Simulation summary

With RPBE//rev-vdW-DF2, we obtain for the reaction Ta(CH3)3Cl2* → Ta(CH3)3Cl* + Cl* on Si-terminated TaSi2(10-12) precovered with 7.9 Cl per nm² (1.53 nm² cell) (remark: the layer has a lower arrangement that the search missed; the surface itself rearranges; counts from the reactant's rearranged layer; the top may be too high, as its layer is in a higher form than the reactant's; may include a further rebuilding of the surface; no saddle was found on the path; it binds differently on the clean surface) a change in energy of the proposed path's highest point on going from the clean to the covered surface, both measured from the gas of 1.03 eV.